Simulation summary

## Nb3ScBa4O12 in Im-3m, cubic
DFT-r2SCAN results
hydrostatic bulk modulus: 170 GPa

## silver sulfide (Ag2S) in Cmcm, orthorhombic
DFT-r2SCAN results
hydrostatic bulk modulus: 24.5 GPa

## tantalum pentoxide (Ta2O5) in C2, monoclinic
DFT-r2SCAN results
hydrostatic bulk modulus: 51.5 GPa

## RuLa4Ca in P2_1/m, monoclinic
DFT-r2SCAN results
hydrostatic bulk modulus: 19.0 GPa

## Ti3LiSe6 in P-3m1, trigonal
r2SCAN+rVV10 results
hydrostatic bulk modulus: 36.9 GPa

## Ta3CoN in P-1
DFT-r2SCAN results
hydrostatic bulk modulus: 256 GPa

## brookite titanium dioxide in Pbca, orthorhombic
DFT-r2SCAN results
hydrostatic bulk modulus: 216 GPa
observed: TiO2 (rutile, P42/mnm): bulk modulus 210 GPa (298 K)

## HgAgPO4 in Fdd2, orthorhombic
DFT-r2SCAN results
hydrostatic bulk modulus: 43.3 GPa